Simulation summary

Calculations on TiIrF₅ [P1̄, triclinic] with r2SCAN+U (remark: the magnetic order is undecided) yield a magnetic moment of 0.07 μB/atom.